Simulation summary

[HISS] ordered CuAlTe₀.₅Se₀.₅S (P1): volume = 21.3 Å³/atom
[DFT (LDA)] Y₃Si (Pm-3m): theoretical band gap = 0.00 eV
[HSEsol] Be₂SrP₂ (P-3m1): theoretical smallest direct gap = 1.699 eV
[AM05+U] VTaCaO₆ (Cm): hole mass (harmonic mean over directions) = 5.259 m_e
[r²SCAN-L] CaZnGe (P4/nmm): energy of formation = -0.54 eV/atom
[revTPSS] ordered Hf₀.₂₅Ti₀.₅Zr₀.₂₅N (P3m1): theoretical band gap = 0.00 eV
[DFT-PBEsol] ordered Cd₀.₅Zn₀.₅Se₀.₂₅Te₀.₇₅ (R3m) (remark: without LO-TO splitting): top optical phonon = 195 cm-1
[DFT-r2SCAN] L12-ordered Pt₃Cr, ε_biax = -0.75% in the (001) plane: lowest optical phonon at the zone centre (negative if imaginary) = 118.0 cm⁻¹
[DFT-r2SCAN] AlAs: theoretical band gap = 1.82 eV; vs measured: band gap = 2.16 eV (approximate)
[SevenNet-l3i5 (machine-learned potential)] MgAgEu₂ (Amm2) (remark: doubtful: it relaxed to a cell whose proportions differ from the given one's by over 8%): lowest optical phonon at the zone centre (negative if imaginary) = 55.57 cm⁻¹
[DFT-HSE06] TiMoCAs (P63mc): theoretical band gap = 0.00 eV
[DFT-HSE06] Zr₄CO (P2/m) (remark: without LO-TO splitting): top optical phonon = 597 cm-1
[r²SCAN+D3(BJ)] PtSn₃S₄Se₄ (P3m1): volume = 23.3 Å³/atom
[DFT-PBEsol] SrFe2O6 (P-31m) (remark: not the ground state): elastic constant C44 = 43.30 GPa, highest zone-centre vibration of the computed cell = 679.4 cm⁻¹, largest spin moment on one atom = 2.179 μB, Poisson's ratio (Hill average) = 0.316, longitudinal speed of sound in a polycrystal = 6.295 km/s, transverse speed of sound in a polycrystal = 3.264 km/s
[r²SCAN+SOC] ZrNbBi (I4/mmm): density of states within about 0.2 eV of the Fermi level = 0.549 states/eV per atom
[DFT-HSE06] ordered Al₀.₅In₀.₅O (I4mm), +1% strain applied along the [110] axis: theoretical band gap = 3.32 eV
[DFT-PBEsol] AlAsO₄ (F-43m): theoretical band gap = 3.80 eV
[DFT-r2SCAN] C49 HfGe₂, ε_biax = -3% in the (010) plane: theoretical band gap = 0.00 eV; vs measured: unstrained HfGe2 (Cmcm): band gap = 0 eV (a metal, no gap)
[GFN1-xTB (tight binding)] ordered Ge₀.₆₂₅Si₀.₃₇₅ (R3m), +1.2% strain applied along the [11-20] axis (remark: without LO-TO splitting): top optical phonon = 328 cm-1
[GFN1-xTB (tight binding)] B5N2P2As (I-4m2), at 5 GPa: theoretical smallest direct gap = 2.446 eV
[DFT-HSE06] Pd₈CuCo (Cmmm), pressure: 3 GPa: density of states within about 0.2 eV of the Fermi level = 0.504 states/eV per atom, spin polarisation near the Fermi level = -62.08 %, largest spin moment on one atom = 2.542 μB
[SCAN+rVV10] TiIn₂F₆ (C2/m), shear strain of +1.5% between the [001] and [010] directions: theoretical band gap = 1.65 eV
[rVV10] S (C222₁): density = 2.168 g/cm³, mean distance to the nearest neighbour = 1.989 Å, lattice constant a = 5.164 Å, lattice constant b = 8.149 Å, lattice constant c = 4.668 Å, mean distance from the S site to its 2 nearest neighbours = 2.127 Å; vs measured: S (Fddd): density = 2.04 g/cm³
[DFT-r2SCAN] Zn₂MgS₂Se (Imm2): theoretical smallest direct gap = 2.684 eV
[GFN1-xTB (tight binding)] ordered Ge₀.₂Si₀.₈C (I-4m2): mean electron mass = 0.42 m_e
[r²SCAN+D3(BJ)] Pt3TeS5 (Cm), -1.5% uniaxial strain along [010]: lowest optical phonon at the zone centre (negative if imaginary) = 56.94 cm⁻¹
[EAM (force field)] Cu₃AgNi (Imm2): bulk modulus = 119 GPa
[DFT-PBEsol] CuKCl₂ (I-42d), ε_biax = +0.75% in the (001) plane: static permittivity = 9.4
[DFT-PBEsol] CdZn3SeTe3 (R3m), at 2 GPa (remark: doubtful): mean electronic relative permittivity = 8.677, long-wavelength refractive index (mean over directions) = 2.946
[vdW-DF3-opt1] Zr4SnPN2 (P-6m2): volume = 16.1 Å³/atom
[DFT-r2SCAN] Ni₄Mo (R-3m) (remark: doubtful): density of states within about 0.2 eV of the Fermi level = 1.250 states/eV per atom
[SCAN] HfCrN (P4/nmm): theoretical band gap = 0.00 eV